Simulation summary

Within DFT (r2SCAN), Co₃Nb₂Si Laves phase is found to have a shear modulus μ of 120 GPa, an E of 304 GPa, a Poisson coefficient of 0.26, a ρ of 8.58 g/cm³, a bulk modulus B of 210 GPa and a universal anisotropy index A^U of 0.23.